DFT results

PBEsol+DMFT at 600 K with a fixed double counting, paramagnetic predicts that tetragonal Co2GeLa2Si (space group P4mm, no. 99) (double counting: fixed, kelvin: 600) has a paramagnet's gap by DMFT of 0.0 eV, a mass enhancement by DMFT of 1.8, an electronic heat capacity coefficient γ by DMFT, per formula unit of 29.7 mJ/(mol K²), a paramagnet's largest lasting local moment along one axis by DMFT of 0.4 μB and a largest instantaneous local moment along one axis by DMFT of 1.47 μB.